Calculated properties

DFT (r2SCAN) predicts that NbNiPd in Cmcm has an interband ε2 at 3 eV of 25 and an interband ε2 at 5 eV of 9.9.
DFT (r2SCAN) predicts that Sr2Pd6GaGe in C2/m has an interband ε2 at 0.5 eV of 49, an interband ε2 at 0.75 eV of 32, an interband ε2 at 1 eV of 22, an interband ε2 at 1.25 eV of 17, an interband ε2 at 1.5 eV of 15 and an interband ε2 at 2 eV of 17.
DFT (r2SCAN) predicts that Nb9Ni4Si in I4/mcm has an interband ε2 at 3 eV of 19 and an interband ε2 at 5 eV of 11.
DFT (r2SCAN) predicts that Sc2PdZn5 in Cmcm has an interband ε2 at 0.5 eV of 93, an interband ε2 at 0.75 eV of 54, an interband ε2 at 1 eV of 43, an interband ε2 at 1.25 eV of 35, an interband ε2 at 1.5 eV of 25 and an interband ε2 at 2 eV of 15.
DFT (r2SCAN) gives MgNiRuSn in F-43m an interband ε2 at 3 eV of 9.5 and an interband ε2 at 5 eV of 7.4.
DFT (r2SCAN) predicts that Ni2CuIn in Pmmn has an interband ε2 at 3 eV of 9.7 and an interband ε2 at 5 eV of 7.8.
DFT (r2SCAN) predicts that NdNi4Cd in F-43m has an interband ε2 at 3 eV of 10 and an interband ε2 at 5 eV of 9.2.
DFT (r2SCAN) gives La2Ni3ZnAs4 in P-4m2 an interband ε2 at 0.5 eV of 63, an interband ε2 at 0.75 eV of 39, an interband ε2 at 1 eV of 21, an interband ε2 at 1.25 eV of 15, an interband ε2 at 1.5 eV of 16 and an interband ε2 at 2 eV of 17.
DFT (r2SCAN) predicts that YRuB2 in Pnma has an interband ε2 at 0.5 eV of 43, an interband ε2 at 0.75 eV of 21, an interband ε2 at 1 eV of 18, an interband ε2 at 1.25 eV of 19, an interband ε2 at 1.5 eV of 24 and an interband ε2 at 2 eV of 23.
DFT (r2SCAN) gives Zr5GaSb3 in P63/mcm an interband ε2 at 0.5 eV of 63, an interband ε2 at 0.75 eV of 52, an interband ε2 at 1 eV of 44, an interband ε2 at 1.25 eV of 33, an interband ε2 at 1.5 eV of 29 and an interband ε2 at 2 eV of 19.
DFT (r2SCAN) predicts that Au2NiAl in P4mm has an interband ε2 at 0.5 eV of 60, an interband ε2 at 0.75 eV of 54, an interband ε2 at 1 eV of 27, an interband ε2 at 1.25 eV of 24, an interband ε2 at 1.5 eV of 18 and an interband ε2 at 2 eV of 12.
DFT (r2SCAN) gives Fe5Cu in Cmmm an interband ε2 at 3 eV of 14 and an interband ε2 at 5 eV of 6.0.